DFT results

ZnAlNO (Pmc21), As substituting for O, 1 in 8 | AM05 (remark: doubtful: the moment doesn't fit the electron count, so bands are partly filled on this k-mesh) | total spin magnetic moment of the cell 0.900 μ_B | largest local spin magnetic moment μ_spin 0.404 μ_B
Fe5Sn (P-3m1), neutral Sn antisite on the Fe site (next to 8 Fe and 3 Sn), calculated in a cell of 36 atoms | r2SCAN (remark: doubtful) | total spin magnetic moment of the cell 73.33 μ_B
Ca2CdAs2 (Cmc21), neutral missing As atom (8-fold site), calculated in a cell of 30 atoms | PBEsol (remark: doubtful: the moment doesn't fit the electron count, so bands are partly filled on this k-mesh) | total spin magnetic moment of the cell 0.824 μ_B | largest local spin magnetic moment μ_spin 0.067 μ_B
KLaIn2Cl6 (R3), neutral H in an interstitial position, calculated in a cell of 30 atoms | SOGGA11 | total spin magnetic moment of the cell 0.999 μ_B | largest local spin magnetic moment μ_spin 0.413 μ_B
β-Al2TiO5 (Cmcm), Ti-site Fe, sublattice concentration 1/6 | r2SCAN | total spin magnetic moment of the cell 4 μ_B | largest local spin magnetic moment μ_spin 3.174 μ_B
NpOSe (P4/nmm), neutral missing Se atom, calculated in a cell of 24 atoms | r2SCAN | total spin magnetic moment of the cell 26 μ_B | largest local spin magnetic moment μ_spin 3.006 μ_B
ZnC2O4 (P21/c), Zn-site Ga, sublattice concentration 1/6 | r2SCAN+D3(BJ) | total spin magnetic moment of the cell 1 μ_B | largest local spin magnetic moment μ_spin 0.069 μ_B
HfTi2VO8 (Cm), neutral missing Ti atom (6-fold site), calculated in a cell of 36 atoms | r2SCAN | total spin magnetic moment of the cell 1 μ_B | largest local spin magnetic moment μ_spin 0.735 μ_B